Calculated properties

β-Si3N4 (0001) facet functionalized with NH2 at 6.0/nm² and NH at 6.0/nm², N atom (in C6H18N3Si; bonded to 2 C and Si; one of 3 alike) of the adsorbed product of the step N-H* + SiH(NMe2)3 → N-Si(NMe2)3* + H2, adsorbate coverage of 0.67 per nm² | PBEsol ΔSCF on r2SCAN+rVV10 geometries (remark: its lab check passed, but had no case like this; the product may have lower forms) | N 1s core ionization energy (relative to the vacuum level of the surface with no adsorbate, calibrated using one experimental peak): 402.67 eV | XPS chemical shift of N 1s from the substrate component: 2.12 eV